Simulation summary

compound, symmetry, functional, "a-axis lattice thermal conductivity at room temperature (r2SCAN, phonon BTE) [W/m-K]", b-axis lattice thermal conductivity at room temperature from the Boltzmann transport equation with r2SCAN [W/m-K], phonon thermal conductivity along the c axis at room temperature from r2SCAN Boltzmann transport calculations [W/m-K], cutoff MFP giving half of the total lattice thermal conductivity at room temperature by the BTE with the r2SCAN meta-GGA [nm], r2SCAN-BTE orientationally averaged lattice thermal conductivity at room temperature in the isotopically pure limit [W/m-K], four-phonon (4ph) share of scattering among the phonons responsible for heat transport at room temperature from the Peierls–Boltzmann equation in r2SCAN [%]
La3Sc5O12, Ia-3d, r²SCAN, 3.78, 3.78, 3.78, 79.7, 3.80, 4.0